Calculated properties

TiTaO$_4$ (P2/c), (001) surface plane, 5.0 Å thick film by v2-sregTM → net magnetic moment 0.17 μB/atom
dipotassium hexabromoosmate (C2/m), (110) surface plane, 5.9 Å thick film by GGA-PBEsol → net magnetic moment 0.22 μB/atom
CsTiTe$_2$ (C2/c) by r2SCAN+D3(BJ) → net magnetic moment 0.25 μB/atom
Co2Pt3Ni (P-3m1) by PBEsol+SOC → net magnetic moment 0.86 μB/atom